First-principles data

HF₂⁻-induced splitting of SiH₂(GeH₃)-GeH₃ (SiGe model cluster) at its Si–Ge bond under aqueous conditions, 2 further explicit waters, etchant at 1 mol/L, an alternative to the lowest path found, associative path by ωB97M-V/C-PCM//B3LYP-D4 (remark: this method missed its lab check; ωB97M-V's barriers for Ge and SiGe are far above those from measured etch rates) -> Gibbs energy barrier at 25 °C (largest rise from the reactants or any minimum reached first) 95.4 kJ/mol
Si–O bond cleavage in the silicon oxynitride cluster model Si(NH₂)₂(OH)-OSiH₃ by H₃PO₄ together with H₃O⁺ in aqueous solution, 3 further explicit waters, etchant at 1 mol/L, its parts already together, associative path by ωB97M-V/SMD//B3LYP-D4 (remark: this method missed its lab check; probably overstates the barrier, as another protonated group would leave first) -> Gibbs energy barrier at 25 °C (largest rise from the reactants or any minimum reached first) 45.6 kJ/mol, log10 of the Eyring rate per bond in s⁻¹ (25 °C, 1 mol/L of preassociated etchant) 4.8
aqueous cleavage of the Si-Si bond of Si(OH)3-SiH2CH3 (a cluster model of carbon-doped silicon) by water, 3 further explicit waters, in pure water, an alternative to the lowest path found, associative path by r2SCAN-D4/SMD//B3LYP-D4 (remark: this method missed its lab check) -> Gibbs energy barrier at 25 °C (largest rise from the reactants or any minimum reached first) 117.2 kJ/mol
Ge-H cleavage, GeH(SiH₃)₂-H cluster for SiGe, acid hydrolysis with H₃O⁺, aqueous, 3 further explicit waters, etchant at 1 mol/L, direct path with no adduct by ωB97M-V/SMD//B3LYP-D4 (remark: this method missed its lab check; ωB97M-V's barriers for Ge and SiGe are far above those from measured etch rates) -> Gibbs energy barrier at 25 °C (largest rise from the reactants or any minimum reached first) 148.3 kJ/mol, log10 of the Eyring rate per bond in s⁻¹ (25 °C, 1 mol/L of etchant) -13.2, log10 of the second-order Eyring rate constant per bond in L mol⁻¹ s⁻¹ (25 °C, dilute limit) -13.2
aqueous-phase reaction of F⁻ with Si(SiH₃)(OH)₂-SiH₃ (Si cluster model) that breaks the Si-Si bond, 6 further explicit waters, etchant at 1 mol/L, associative path by ωB97M-V/SMD//B3LYP-D4 (remark: this method missed its lab check) -> Gibbs energy barrier at 25 °C (largest rise from the reactants or any minimum reached first) 34.4 kJ/mol, log10 of the Eyring rate per bond in s⁻¹ (25 °C, 1 mol/L of etchant) 6.8, log10 of the second-order Eyring rate constant per bond in L mol⁻¹ s⁻¹ (25 °C, dilute limit) 6.8
aqueous cleavage of the Si-C bond of Si(OH)2-CH2 in the ring Si(OH)2CH2(SiH2CH2) (a cluster model of SiC or SiCO) by HF, 3 further explicit waters, etchant at 1 mol/L, an alternative to the lowest path found, dissociative path by LC-ωPBE-D3(BJ)/SMD//B3LYP-D4 (remark: this method missed its lab check; rough, as a constrained structure stands in for a saddle) -> Gibbs energy barrier at 25 °C (largest rise from the reactants or any minimum reached first) 114.7 kJ/mol
aq. Br₂ oxidation of Zn(OH)(H₂O)₂-TeH (Zn-Te bond, ZnTe cluster model), 3 further explicit waters, etchant at 1 mol/L, multistep oxidation by r2SCAN-D4/SMD//B3LYP-D4 (remark: this method missed its lab check; the metal has fewer neighbors than in many solids, so may react far more easily than its film; the metal may hold too few waters; ωB97M-V's barriers on metals are below measured ones) -> Gibbs energy barrier at 25 °C (largest rise from the reactants or any minimum reached first) 17.7 kJ/mol, log10 of the Eyring rate per bond in s⁻¹ (25 °C, 1 mol/L of etchant) 9.7
SiH₃-SiH₃ silicon cluster model with its Si-Si bond oxidized by HO₂⁻ in aqueous solution, no further explicit waters, etchant at 1 mol/L, multistep oxidation by ωB97M-V/SMD//B3LYP-D4 (remark: this method missed its lab check; with so few waters the barrier may be far off) -> Gibbs energy barrier at 25 °C (largest rise from the reactants or any minimum reached first) 30.2 kJ/mol, log10 of the Eyring rate per bond in s⁻¹ (25 °C, 1 mol/L of etchant) 7.5, log10 of the second-order Eyring rate constant per bond in L mol⁻¹ s⁻¹ (25 °C, dilute limit) 7.5
attack by H₂O₂, with retention of its O–O bond, that ruptures the Ti–O bond of a Ti(OH)₂F-OTi(OH)₃ cluster representing TiO₂ in aqueous medium, 3 further explicit waters, etchant at 1 mol/L, an alternative to the lowest path found, a path on which the metal first binds the new group by r2SCAN-D4/SMD//B3LYP-D4 (remark: this method missed its lab check; the metal has fewer neighbors than in many solids, so may react far more easily than its film; the metal may hold too few waters; ωB97M-V's barriers on metals are below measured ones; forms with a further bridge, which can be much lower, were left out) -> Gibbs energy barrier at 25 °C (largest rise from the reactants or any minimum reached first) 52.7 kJ/mol
cleavage of the Ge-H bond of GeH(SiH₃)₂-H (a cluster model of SiGe) by F⁻ with NH₄⁺ in aqueous solution, 3 further explicit waters, etchant at 1 mol/L, its parts already together, direct path with no adduct by ωB97M-V/C-PCM//B3LYP-D4 (remark: this method missed its lab check; ωB97M-V's barriers for Ge and SiGe are far above those from measured etch rates) -> Gibbs energy barrier at 25 °C (largest rise from the reactants or any minimum reached first) 150.7 kJ/mol, log10 of the Eyring rate per bond in s⁻¹ (25 °C, 1 mol/L of preassociated etchant) -13.6
the aqueous cleavage of the Ge-F bond of Ge(OH)3-F by H3PO4, 3 further explicit waters, etchant at 1 mol/L, associative path by ωB97M-V/C-PCM//B3LYP-D4 (remark: this method missed its lab check) -> Gibbs energy barrier at 25 °C (largest rise from the reactants or any minimum reached first) 57.1 kJ/mol, log10 of the Eyring rate per bond in s⁻¹ (25 °C, 1 mol/L of etchant) 2.8
the aqueous cleavage of the Sn-O bond of Sn(OH)3-OSn(OH)3 (a cluster model of SnO2) by HF2⁻, 3 further explicit waters, etchant at 1 mol/L, a path on which the metal first binds the new group by ωB97M-V/SMD//B3LYP-D4 (remark: this method missed its lab check; the metal has fewer neighbors than in many solids, so may react far more easily than its film; the metal may hold too few waters; ωB97M-V's barriers on metals are below measured ones; forms with a further bridge, which can be much lower, were left out) -> Gibbs energy barrier at 25 °C (largest rise from the reactants or any minimum reached first) 53.7 kJ/mol, log10 of the Eyring rate per bond in s⁻¹ (25 °C, 1 mol/L of etchant) 3.4